| Compound | System | Method | Mean Cl–Zr distance (defect Cl to 2 Zr neighbours) [Å] |
|---|---|---|---|
| m-ZrO2 | point defect Cl_O, charge -1, at a 3-fold site of O, C1 symmetry | HSE06 at r2SCAN's lattice | 2.439 |